Calculated properties

the gas-phase dissociation [Al(NMe2)3]2 → Al(NMe2)3 + Al(NMe2)3 by PBE0-D3(BJ)//ωB97X-D3(BJ) (remark: not checked against measurements) → bond dissociation energy at 0 K 2.05 eV
S atom loss from gaseous SbS₂ to form SbS by PBE0-D3(BJ)//ωB97X-D3(BJ) (remark: not checked against measurements) → bond dissociation energy at 0 K 2.57 eV
gas-phase dissociation Mo(NCMe) → Mo + MeCN, NCMe: acetonitrile by PBE0-D3(BJ)//ωB97X-D3(BJ) (remark: not checked against measurements) → bond dissociation energy at 0 K 0.73 eV
Cl atom loss from gaseous AlOCl to form AlO by CCSD(T)//ωB97X-D3(BJ) (remark: not checked against measurements) → bond dissociation energy at 0 K 4.39 eV
gas-phase NI homolysis to N and I by r2SCAN-D4//ωB97X-D3(BJ) (remark: not checked against measurements) → bond dissociation energy at 0 K 1.89 eV
I atom loss from gaseous CHCl₂I to form CHCl₂ by ωB97M-V//ωB97X-D3(BJ) (remark: not checked against measurements) → bond dissociation energy at 0 K 1.79 eV
F atom loss from gaseous TiF₃ to form TiF₂ by ωB97M-V//ωB97X-D3(BJ) (remark: not checked against measurements) → bond dissociation energy at 0 K 6.29 eV
Cl atom loss from gaseous CHCl₂Br to form CHClBr by ωB97M-V//ωB97X-D3(BJ) (remark: not checked against measurements) → bond dissociation energy at 0 K 3.19 eV
gas-phase dissociation TaMeCl → TaCl + CH3 by CCSD(T)//ωB97X-D3(BJ) (remark: not checked against measurements; includes a large, rough spin-orbit shift; a ground state's spin is unsure) → bond dissociation energy at 0 K 2.88 eV
the gas-phase dissociation nacnac → CH3NC(CH3)CHC(CH3)NCH2 + H, parent molecule: the neutral radical of the N,N'-dimethyl-2,4-pentanediiminato ligand by ωB97M-V//ωB97X-D3(BJ) (remark: not checked against measurements) → bond dissociation energy at 0 K 2.06 eV
gas-phase dissociation SiF3(NHMe) → SiF2(NHMe) + F by ωB97M-V//ωB97X-D3(BJ) (remark: not checked against measurements) → bond dissociation energy at 0 K 7.03 eV
reaction GaH₃(NH₃)(g) → GaH₃(g) + NH₃(g) by PBE0-D3(BJ)//ωB97X-D3(BJ) (remark: not checked against measurements) → bond dissociation energy at 0 K 0.85 eV
the gas-phase dissociation VMe3 → VMe2 + CH3 by ωB97M-V//ωB97X-D3(BJ) (remark: not checked against measurements) → bond dissociation energy at 0 K 2.29 eV
gas-phase dissociation GaMe(OMe) → GaMe + OCH3 by B2GP-PLYP-D3(BJ)//ωB97X-D3(BJ) (remark: not checked against measurements) → bond dissociation energy at 0 K 2.38 eV
gas-phase dissociation MoCpH(CO)3 → MoCp(CO)3 + H by PBE0-D3(BJ)//ωB97X-D3(BJ) (remark: not checked against measurements) → bond dissociation energy at 0 K 2.77 eV
the gas-phase dissociation ZnEt2(AsH3) → ZnEt(AsH3) + C2H5 by PBE0-D3(BJ)//ωB97X-D3(BJ) (remark: not checked against measurements) → bond dissociation energy at 0 K 2.69 eV
the gas-phase dissociation AsO2(OH) → AsO2 + OH by B2GP-PLYP-D3(BJ)//ωB97X-D3(BJ) (remark: not checked against measurements) → bond dissociation energy at 0 K 3.13 eV
gas-phase dissociation Si(iPr)F3 → Si(iPr)F2 + F by B2GP-PLYP-D3(BJ)//ωB97X-D3(BJ) (remark: not checked against measurements) → bond dissociation energy at 0 K 6.95 eV
the gas-phase dissociation SbF2Cl → SbFCl + F by r2SCAN-D4//ωB97X-D3(BJ) (remark: not checked against measurements) → bond dissociation energy at 0 K 4.80 eV
gas-phase GaO homolysis to Ga and O by CCSD(T)//ωB97X-D3(BJ) (remark: not checked against measurements) → bond dissociation energy at 0 K 4.14 eV
O atom loss from gaseous AsOF₂ to form AsF₂ by PBE0-D3(BJ)//ωB97X-D3(BJ) (remark: not checked against measurements) → bond dissociation energy at 0 K 3.36 eV
the gas-phase dissociation CF3CH=CHF → CHFCHCF2 + F, parent molecule: (E)-1,3,3,3-tetrafluoropropene by ωB97M-V//ωB97X-D3(BJ) (remark: not checked against measurements) → bond dissociation energy at 0 K 4.97 eV
gas-phase dissociation GeCl2(thf) → GeCl2 + THF, thf: tetrahydrofuran by ωB97M-V//ωB97X-D3(BJ) (remark: not checked against measurements) → bond dissociation energy at 0 K 0.82 eV
F atom loss from gaseous SiHF to form SiH by r2SCAN-D4//ωB97X-D3(BJ) (remark: not checked against measurements) → bond dissociation energy at 0 K 6.05 eV
gas-phase dissociation GeCl2(NEt2) → GeCl2 + NEt2 by ωB97M-V//ωB97X-D3(BJ) (remark: not checked against measurements) → bond dissociation energy at 0 K 1.13 eV
F atom loss from gaseous PdF₄ to form PdF₃ by PBE0-D3(BJ)//ωB97X-D3(BJ) (remark: not checked against measurements) → bond dissociation energy at 0 K 1.63 eV
O atom loss from gaseous FeOCl₂ to form FeCl₂ by ωB97M-V//ωB97X-D3(BJ) (remark: not checked against measurements; unsure, as CCSD(T) disagrees) → bond dissociation energy at 0 K 1.81 eV
the gas-phase dissociation SbOF2 → SbF2 + O by r2SCAN-D4//ωB97X-D3(BJ) (remark: not checked against measurements) → bond dissociation energy at 0 K 3.34 eV
gas-phase dissociation LaCl3(OMe2) → LaCl2(OMe2) + Cl by r2SCAN-D4//ωB97X-D3(BJ) (remark: not checked against measurements) → bond dissociation energy at 0 K 5.50 eV
the gas-phase dissociation FeCpCl → FeCp + Cl by PBE0-D3(BJ)//ωB97X-D3(BJ) (remark: not checked against measurements; a ground state's spin is unsure) → bond dissociation energy at 0 K 4.73 eV
gas-phase dissociation AlMe(OH)2 → Al(OH)2 + CH3 by B2GP-PLYP-D3(BJ)//ωB97X-D3(BJ) (remark: not checked against measurements) → bond dissociation energy at 0 K 3.52 eV
Cl atom loss from gaseous GaH₂Cl to form GaH₂ by PBE0-D3(BJ)//ωB97X-D3(BJ) (remark: not checked against measurements) → bond dissociation energy at 0 K 4.51 eV